Mo-Cu-Pt compound MoCuPt (I4mm, no. 107) / PBEsol / ΔHf -0.11 eV/atom
BaSr3CaO5 (Cm) / r2SCAN / ΔHf -2.94 eV/atom
Sr-Cu-Sn compound Sr2CuSn3 (Cm, no. 8) / HSE06 / ΔHf -0.45 eV/atom
barium sulfide BaS (P6_3/mmc, no. 194) / r2SCAN / ΔHf -2.37 eV/atom; vs lab value: BaS (cubic, Fm-3m): formation enthalpy = -2.402 eV/atom (298 K)
Y-Zn-Ag compound YZn4Ag (F-43m, no. 216) / WC / ΔHf -0.21 eV/atom
Ag2HgSnS2TeSe (P1, no. 1) / LDA (remark: doubtful: it includes the strain energy of another functional's geometry) / ΔHf -0.19 eV/atom
MgCu2SnTe4 (I-4) / r2SCAN / ΔHf -0.38 eV/atom
Ir-Cu-Ga compound Ir2CuGa (Fm-3m, no. 225) / RPA@r²SCAN / ΔHf -0.16 eV/atom
Ni-Ag-Al compound Ni4AgAl5 (P4/mmm, no. 123) / PET-OMat-S (machine-learned potential) / ΔHf -0.53 eV/atom
Ga3AlSbAs3 (Amm2, no. 38) / SCAN+rVV10 (remark: doubtful: it includes the strain energy of another functional's geometry) / ΔHf -0.33 eV/atom
aluminum silver indium oxide AlAg2InO4 (P-3m1, no. 164) / rMS-RPBEl / ΔHf -1.28 eV/atom
Rh-Pt-Ni-Cu compound RhPtNi2Cu4 (Fmm2, no. 42) / PET-OMat-S (machine-learned potential) / ΔHf 0.00 eV/atom
Hf-Ti-Zn-In compound HfTiZnIn (P4mm, no. 99) / PBEsol / ΔHf -0.20 eV/atom
Ba2CuZnAl2 (P-6m2) / optB88-vdW / ΔHf -0.24 eV/atom
gallium aluminum nitride Ga3AlN4 (Pmm2, no. 25) / PBEsol / ΔHf -0.80 eV/atom
Zn2Si2P2SbAs (C2, no. 5) / PET-OMAD-S+D3(BJ) (machine-learned potential) / ΔHf -0.11 eV/atom